Simulation summary

Q: What does DFT (LDA) give for barium zirconium sulfide (P6<sub>3</sub>/mmc, hexagonal) (remark: doubtful: the cell is unstable against strain in DFT)?
A: The elastic stiffness coefficient c<sub>11</sub> is 92.67 GPa, the elastic stiffness coefficient c<sub>12</sub> is 40.42 GPa, the elastic stiffness coefficient c<sub>13</sub> is 16.78 GPa, the elastic stiffness coefficient c<sub>33</sub> is 126.1 GPa and the elastic stiffness coefficient c<sub>44</sub> is -13.12 GPa.

Q: What does DFT (LDA) give for PbSnP2 (R3m)?
A: The elastic stiffness coefficient c<sub>11</sub> is 74.75 GPa, the elastic stiffness coefficient c<sub>12</sub> is 24.86 GPa, the elastic stiffness coefficient c<sub>13</sub> is 12.00 GPa, the elastic stiffness coefficient c<sub>33</sub> is 38.37 GPa and the elastic stiffness coefficient c<sub>44</sub> is -7.08 GPa.

Task: estimate the DFT-PBEsol result for tungsten disulphide (Fd-3m, cubic) (on the lattice of SnS2).
Answer: elastic stiffness coefficient c<sub>11</sub> 19.91 GPa, elastic stiffness coefficient c<sub>12</sub> -12.33 GPa and elastic stiffness coefficient c<sub>44</sub> 8.15 GPa

Task: estimate the PET-OMat-S (machine-learned potential) result for strontium cyanamide (R-3m, rhombohedral).
Answer: elastic stiffness coefficient c<sub>11</sub> -112.0 GPa, elastic stiffness coefficient c<sub>12</sub> 372.6 GPa, elastic stiffness coefficient c<sub>13</sub> 71.39 GPa, elastic stiffness coefficient c<sub>33</sub> 375.5 GPa and elastic stiffness coefficient c<sub>44</sub> 0.33 GPa

Q: What does SevenNet-0 (machine-learned potential) give for Mg<sub>2</sub>HgSn<sub>2</sub>S<sub>5</sub> (I4/mmm, tetragonal)?
A: The elastic stiffness coefficient c<sub>11</sub> is 95.64 GPa, the elastic stiffness coefficient c<sub>12</sub> is 48.14 GPa, the elastic stiffness coefficient c<sub>13</sub> is 34.58 GPa, the elastic stiffness coefficient c<sub>33</sub> is 90.48 GPa and the elastic stiffness coefficient c<sub>44</sub> is -14.32 GPa.

Q: What does PET-OMAD-S+D3(BJ) (machine-learned potential) give for SrSc2Si2 (P4mm)?
A: The elastic stiffness coefficient c<sub>11</sub> is 75.34 GPa, the elastic stiffness coefficient c<sub>12</sub> is 2.69 GPa, the elastic stiffness coefficient c<sub>13</sub> is 29.17 GPa, the elastic stiffness coefficient c<sub>33</sub> is 50.59 GPa and the elastic stiffness coefficient c<sub>44</sub> is -1.90 GPa.

Q: What does PET-OMAD-S (machine-learned potential) give for AgLi<sub>3</sub>H<sub>8</sub>N<sub>4</sub> (I-4, tetragonal)?
A: The elastic stiffness coefficient c<sub>11</sub> is 42.42 GPa, the elastic stiffness coefficient c<sub>12</sub> is 16.56 GPa, the elastic stiffness coefficient c<sub>13</sub> is 14.66 GPa, the elastic stiffness coefficient c<sub>33</sub> is 48.71 GPa and the elastic stiffness coefficient c<sub>44</sub> is -6.03 GPa.

Task: estimate the DFT-PBE result for PdNi<sub>3</sub> (Fm-3m, cubic) (remark: doubtful: the cell is unstable against strain in DFT).
Answer: elastic stiffness coefficient c<sub>11</sub> 135.5 GPa, elastic stiffness coefficient c<sub>12</sub> 198.8 GPa and elastic stiffness coefficient c<sub>44</sub> 113.3 GPa

Q: What does SevenNet-l3i5 (machine-learned potential) give for TiNbSi<sub>2</sub> (R-3m, rhombohedral) (remark: doubtful: it relaxed to a cell whose proportions differ from the given one's by over 8%)?
A: The elastic stiffness coefficient c<sub>11</sub> is 224.3 GPa, the elastic stiffness coefficient c<sub>12</sub> is 95.12 GPa, the elastic stiffness coefficient c<sub>13</sub> is 125.5 GPa, the elastic stiffness coefficient c<sub>33</sub> is 111.3 GPa and the elastic stiffness coefficient c<sub>44</sub> is 108.1 GPa.

Q: What does MACE-MPA-0 (machine-learned potential) give for SnHgS<sub>2</sub> (R-3m, rhombohedral)?
A: The elastic stiffness coefficient c<sub>11</sub> is 75.96 GPa, the elastic stiffness coefficient c<sub>12</sub> is 67.24 GPa, the elastic stiffness coefficient c<sub>13</sub> is 55.81 GPa, the elastic stiffness coefficient c<sub>33</sub> is 80.84 GPa and the elastic stiffness coefficient c<sub>44</sub> is -7.18 GPa.

Q: What does PET-MAD-S 1.6 (machine-learned potential) give for Ba<sub>2</sub>Hf<sub>2</sub>P<sub>3</sub>Br<sub>3</sub> (P-6m2, hexagonal)?
A: The elastic stiffness coefficient c<sub>11</sub> is 51.66 GPa, the elastic stiffness coefficient c<sub>12</sub> is 33.54 GPa, the elastic stiffness coefficient c<sub>13</sub> is 17.27 GPa, the elastic stiffness coefficient c<sub>33</sub> is 59.87 GPa and the elastic stiffness coefficient c<sub>44</sub> is -18.94 GPa.

Q: What does vdW-DF-C09 give for InBN2 (P-6m2) (remark: doubtful: it relaxed to a cell whose proportions differ from the given one's by over 8%)?
A: The elastic stiffness coefficient c<sub>11</sub> is -1143 GPa, the elastic stiffness coefficient c<sub>12</sub> is 1706 GPa, the elastic stiffness coefficient c<sub>13</sub> is 93.63 GPa, the elastic stiffness coefficient c<sub>33</sub> is 65.75 GPa and the elastic stiffness coefficient c<sub>44</sub> is 53.80 GPa.

Task: estimate the MACE-MPA-0 (machine-learned potential) result for BaClI (F-43m, cubic) (on the lattice of SrClI).
Answer: elastic stiffness coefficient c<sub>11</sub> 62.93 GPa, elastic stiffness coefficient c<sub>12</sub> 30.69 GPa and elastic stiffness coefficient c<sub>44</sub> -0.40 GPa

Task: estimate the PET-OMat-S (machine-learned potential) result for Pt3Cu3Al2 (R-3m).
Answer: elastic stiffness coefficient c<sub>11</sub> 209.1 GPa, elastic stiffness coefficient c<sub>12</sub> 160.6 GPa, elastic stiffness coefficient c<sub>13</sub> 84.94 GPa, elastic stiffness coefficient c<sub>33</sub> 128.1 GPa and elastic stiffness coefficient c<sub>44</sub> 2.93 GPa

Task: estimate the PET-OMat-S (machine-learned potential) result for Fe<sub>2</sub>CoPt (R3m, rhombohedral).
Answer: elastic stiffness coefficient c<sub>11</sub> 268.8 GPa, elastic stiffness coefficient c<sub>12</sub> 136.5 GPa, elastic stiffness coefficient c<sub>13</sub> 138.1 GPa, elastic stiffness coefficient c<sub>33</sub> 283.2 GPa and elastic stiffness coefficient c<sub>44</sub> -35.58 GPa

Task: estimate the PET-OMat-S (machine-learned potential) result for Pd<sub>4</sub>Au<sub>3</sub>Ag<sub>2</sub>In<sub>3</sub> (P-3m1, trigonal).
Answer: elastic stiffness coefficient c<sub>11</sub> 168.2 GPa, elastic stiffness coefficient c<sub>12</sub> 98.31 GPa, elastic stiffness coefficient c<sub>13</sub> 78.54 GPa, elastic stiffness coefficient c<sub>33</sub> 173.2 GPa and elastic stiffness coefficient c<sub>44</sub> 13.96 GPa

Task: estimate the PET-OMat-S (machine-learned potential) result for Mn2AlNbS6 (#146).
Answer: elastic stiffness coefficient c<sub>11</sub> 65.12 GPa, elastic stiffness coefficient c<sub>12</sub> 62.43 GPa, elastic stiffness coefficient c<sub>13</sub> 16.81 GPa, elastic stiffness coefficient c<sub>33</sub> 53.92 GPa and elastic stiffness coefficient c<sub>44</sub> 15.77 GPa

Q: What does DFT (LDA) give for AlYO<sub>3</sub> (P3m1, trigonal) (remark: doubtful: the cell is unstable against strain in DFT)?
A: The elastic stiffness coefficient c<sub>11</sub> is 273.8 GPa, the elastic stiffness coefficient c<sub>12</sub> is 157.8 GPa, the elastic stiffness coefficient c<sub>13</sub> is 77.79 GPa, the elastic stiffness coefficient c<sub>33</sub> is 96.27 GPa and the elastic stiffness coefficient c<sub>44</sub> is 65.38 GPa.

Task: estimate the MACE-MPA-0 (machine-learned potential) result for LaBi<sub>2</sub>O<sub>4</sub>Cl (P4/mmm, tetragonal).
Answer: elastic stiffness coefficient c<sub>11</sub> 148.4 GPa, elastic stiffness coefficient c<sub>12</sub> 74.05 GPa, elastic stiffness coefficient c<sub>13</sub> 28.20 GPa, elastic stiffness coefficient c<sub>33</sub> 67.38 GPa and elastic stiffness coefficient c<sub>44</sub> -0.73 GPa

Task: estimate the PET-OMAD-S (machine-learned potential) result for tungsten dioxide (Pa-3, cubic).
Answer: elastic stiffness coefficient c<sub>11</sub> 360.0 GPa, elastic stiffness coefficient c<sub>12</sub> 285.4 GPa and elastic stiffness coefficient c<sub>44</sub> -19.11 GPa

Q: What does PET-OMat-S (machine-learned potential) give for Bi<sub>2</sub>Pd (I4/mmm, tetragonal)?
A: The elastic stiffness coefficient c<sub>11</sub> is 81.75 GPa, the elastic stiffness coefficient c<sub>12</sub> is 44.14 GPa, the elastic stiffness coefficient c<sub>13</sub> is 29.81 GPa, the elastic stiffness coefficient c<sub>33</sub> is 44.44 GPa and the elastic stiffness coefficient c<sub>44</sub> is -4.57 GPa.

Task: estimate the DFT-PBEsol result for cuprous sulfide (Pn-3m, cubic).
Answer: elastic stiffness coefficient c<sub>11</sub> 75.98 GPa, elastic stiffness coefficient c<sub>12</sub> 74.62 GPa and elastic stiffness coefficient c<sub>44</sub> -0.31 GPa

Q: What does DFT-PBE give for CdZnO2 (P-6m2) (on the lattice of MgZnO2)?
A: The elastic stiffness coefficient c<sub>11</sub> is 272.4 GPa, the elastic stiffness coefficient c<sub>12</sub> is 332.3 GPa, the elastic stiffness coefficient c<sub>13</sub> is 178.1 GPa, the elastic stiffness coefficient c<sub>33</sub> is 422.1 GPa and the elastic stiffness coefficient c<sub>44</sub> is 31.18 GPa.

Q: What does MACE-MPA-0 (machine-learned potential) give for Ni<sub>3</sub>Cu<sub>3</sub>Sn<sub>2</sub> (R-3m, rhombohedral)?
A: The elastic stiffness coefficient c<sub>11</sub> is 221.1 GPa, the elastic stiffness coefficient c<sub>12</sub> is 109.1 GPa, the elastic stiffness coefficient c<sub>13</sub> is 80.32 GPa, the elastic stiffness coefficient c<sub>33</sub> is 230.3 GPa and the elastic stiffness coefficient c<sub>44</sub> is 23.46 GPa.

Q: What does DFT-PBEsol give for RuMg (P4/mmm, tetragonal) (remark: doubtful: the cell is unstable against strain in DFT)?
A: The elastic stiffness coefficient c<sub>11</sub> is 160.8 GPa, the elastic stiffness coefficient c<sub>12</sub> is 180.2 GPa, the elastic stiffness coefficient c<sub>13</sub> is 96.66 GPa, the elastic stiffness coefficient c<sub>33</sub> is 211.1 GPa and the elastic stiffness coefficient c<sub>44</sub> is 67.47 GPa.

Task: estimate the PBE+D3(BJ) result for GaSbSTe<sub>2</sub> (R3m, rhombohedral) (remark: doubtful: the cell is unstable against strain in DFT).
Answer: elastic stiffness coefficient c<sub>11</sub> 35.43 GPa, elastic stiffness coefficient c<sub>12</sub> 81.31 GPa, elastic stiffness coefficient c<sub>13</sub> 27.11 GPa, elastic stiffness coefficient c<sub>33</sub> 40.70 GPa and elastic stiffness coefficient c<sub>44</sub> -47.71 GPa

Task: estimate the EAM (force field) result for bcc aluminum (remark: doubtful: the cell is unstable against strain in DFT).
Answer: elastic stiffness coefficient c<sub>11</sub> 70.20 GPa, elastic stiffness coefficient c<sub>12</sub> 72.54 GPa and elastic stiffness coefficient c<sub>44</sub> 29.96 GPa

Q: What does DFT-r2SCAN give for silver(I) selenide (Pn-3m, cubic)?
A: The elastic stiffness coefficient c<sub>11</sub> is 41.24 GPa, the elastic stiffness coefficient c<sub>12</sub> is 42.02 GPa and the elastic stiffness coefficient c<sub>44</sub> is -1.57 GPa.

Task: estimate the PET-MAD-S 1.6+D3(BJ) (machine-learned potential) result for PbSnPSb (R3m).
Answer: elastic stiffness coefficient c<sub>11</sub> 54.42 GPa, elastic stiffness coefficient c<sub>12</sub> 20.63 GPa, elastic stiffness coefficient c<sub>13</sub> 10.00 GPa, elastic stiffness coefficient c<sub>33</sub> 25.63 GPa and elastic stiffness coefficient c<sub>44</sub> -1.63 GPa

Task: estimate the PET-MAD-S 1.6+D3(BJ) (machine-learned potential) result for Al<sub>2</sub>NP (P-6m2, hexagonal) (remark: doubtful: the cell is unstable against strain in DFT).
Answer: elastic stiffness coefficient c<sub>11</sub> 169.8 GPa, elastic stiffness coefficient c<sub>12</sub> 239.7 GPa, elastic stiffness coefficient c<sub>13</sub> 26.65 GPa, elastic stiffness coefficient c<sub>33</sub> 35.19 GPa and elastic stiffness coefficient c<sub>44</sub> 1.70 GPa

Q: What does SevenNet-0 (machine-learned potential) give for Pt<sub>2</sub>Zn<sub>3</sub> (P6<sub>3</sub>/mmc, hexagonal)?
A: The elastic stiffness coefficient c<sub>11</sub> is 91.43 GPa, the elastic stiffness coefficient c<sub>12</sub> is 95.11 GPa, the elastic stiffness coefficient c<sub>13</sub> is 106.8 GPa, the elastic stiffness coefficient c<sub>33</sub> is 187.9 GPa and the elastic stiffness coefficient c<sub>44</sub> is 39.37 GPa.

Q: What does PET-OMAD-S (machine-learned potential) give for La<sub>2</sub>Sb (I4/mmm, tetragonal)?
A: The elastic stiffness coefficient c<sub>11</sub> is 56.89 GPa, the elastic stiffness coefficient c<sub>12</sub> is 42.04 GPa, the elastic stiffness coefficient c<sub>13</sub> is 43.99 GPa, the elastic stiffness coefficient c<sub>33</sub> is 88.65 GPa and the elastic stiffness coefficient c<sub>44</sub> is -12.97 GPa.